First-principles data

rhombohedral BiFeO3 in R3c (+0.8% uniaxial strain along [0001]) was studied in GGA-PBE (remark: not the ground state), where its calculated bandgap equals 0.0 eV.